r2SCAN gives VNbCO in R3m, no. 160 a density of states within about 0.2 eV of the Fermi energy of 0.443 states/eV per atom and an avg. Fermi velocity v$_F$ of 4.548 10⁵ m/s.
PBE gives ordered GaAs$_{0.75}$Sb$_{0.25}$ in Pmm2, no. 25 (remark: doubtful: the gap is so narrow that the bands may be crossed or inverted) a theoretical E$_{gap}$ of 0.1 eV. In experiments on GaAs0.75Sb0.25 (alloy, F-43m), the band gap is 1.08 eV (film, 300 K, photoemission).
PBE predicts that Mg$_2$CdZnS$_4$ in I-42m, no. 121 has a min. optical phonon freq. at Γ (imag. as negative) of 76.31 cm^-1, a one-third of the trace of the high-frequency dielectric tensor of 4.923, a long-wavelength index of refraction (isotropic average) of 2.219 and a birefringence Δn (n$_e$ − n$_o$) of -0.036.
EDIP (force field) gives 4H-SiC (biaxial ε$_∥$ = +2.4%, (0001) plane) a strain-induced change in total energy of 18.31 meV/atom and an average in-plane normal stress (+ tensile, − compressive) of 11.44 GPa.